Simulation summary

When Au$_{2}$BiNi$_{6}$SbSn$_{4}$ (P1) is calculated with r²SCAN, the density is 10.43 g/cm³, the mean distance to the nearest neighbour is 2.579 Å, the lattice constant a is 6.359 Å, the lattice constant b is 6.665 Å, the lattice constant c is 6.674 Å and the mean distance from Sb to its 5 nearest neighbours is 2.616 Å.

We ran HSE06 on Br$_{4}$Cl$_{4}$MgNa$_{4}$Zn (Immm) and found that its density is 2.936 g/cm³, its mean distance to the nearest neighbour is 2.637 Å, its lattice constant a is 7.755 Å, its lattice constant b is 7.955 Å, its lattice constant c is 11.79 Å and its mean distance from Mg to its 6 nearest neighbours is 2.634 Å.

We ran r²SCAN on Fe2SiGe (P4/mmm) and found that its density is 8.075 g/cm³, its mean distance to the nearest neighbour is 2.421 Å, its mean distance from Si to its 8 nearest neighbours is 2.421 Å and its mean distance from Ge to its 8 nearest neighbours is 2.421 Å.

When CuHfInS$_{2}$Se (P2$_{1}$/m) is calculated with r²SCAN, the density is 6.042 g/cm³, the mean distance to the nearest neighbour is 2.543 Å, the lattice constant a is 8.760 Å, the lattice constant b is 3.748 Å, the lattice constant c is 8.925 Å and the β of the conventional cell is 110.3 °.